DFT results

1. Au4Ni3 [Cm]: r²SCAN (remark: doubtful: it includes the strain energy of another functional's geometry) ΔEf 0.13 eV atom⁻¹
2. HfZrSe3Te [Pm]: r²SCAN+rVV10 ΔEf -1.42 eV atom⁻¹
3. MgLa2HfO6 [R-3]: TPSS ΔEf -3.42 eV atom⁻¹
4. Cs2CaPbBr6 [Fm-3m]: vdW-DF-cx (remark: doubtful: it includes the strain energy of another functional's geometry) ΔEf -2.03 eV atom⁻¹
5. C12H18Cd2Cl4N6Te2 [P-1]: PBEsol+D3(BJ) (remark: doubtful: it includes the strain energy of another functional's geometry) ΔEf -0.21 eV atom⁻¹
6. MgCoAgIn [P-42m]: GGA-PBEsol ΔEf -0.01 eV atom⁻¹
7. LaNi4Pb [Cmmm]: SOGGA (remark: doubtful: it includes the strain energy of another functional's geometry) ΔEf -0.21 eV atom⁻¹
8. Ba5As2OTe [P4/mmm]: PBEsol+D3(BJ) (remark: doubtful: it includes the strain energy of another functional's geometry) ΔEf -1.52 eV atom⁻¹
9. Y3Ge7 [Cmmm]: BEEF-vdW (remark: doubtful: it includes the strain energy of another functional's geometry) ΔEf -0.50 eV atom⁻¹
10. CoAgCu2Al6 [P3m1]: r²SCAN ΔEf -0.24 eV atom⁻¹
11. Ba2LuRuO6 [Fm-3m], initial structure: R-3: HSE06 (remark: not the ground state) ΔEf -2.60 eV atom⁻¹
12. SrP [Fm-3m]: MS-PBEl (remark: doubtful: it includes the strain energy of another functional's geometry) ΔEf -0.64 eV atom⁻¹
13. Nb3Se4 [P63/m]: optB88-vdW (remark: doubtful: it includes the strain energy of another functional's geometry) ΔEf -0.86 eV atom⁻¹
14. SrGeBr6 [Fm-3m]: SCAN ΔEf -1.13 eV atom⁻¹
15. VZnBi [I4/mmm]: LDA (remark: doubtful: it includes the strain energy of another functional's geometry) ΔEf 0.10 eV atom⁻¹
16. ZnMnPd6 [P4/mmm]: MACE-MPA-0 (machine-learned potential) ΔEf -0.29 eV atom⁻¹